When Ni2Pd9Zn [P4/mmm] is calculated with r2SCAN meta-GGA, the Ni 3d PDOS per atom integrated over occupied states is 8.7, the occupied Ni 3d band centre relative to EF is -1.92 eV, the Pd 4d PDOS per atom integrated over occupied states is 9.3, the occupied Pd 4d band centre relative to EF is -2.80 eV, the Zn 3d PDOS per atom integrated over occupied states is 10 and the occupied Zn 3d band centre relative to EF is -7.02 eV.
When Cs2GeSe4 [C2/m] is calculated with r2SCAN+rVV10, the electron effective mass along b is 0.46 m_e, the effective mass of electrons at an angle of 3° to the crystallographic c axis is 1.4 m_e and the me* (3° from a*) is 4.0 m_e.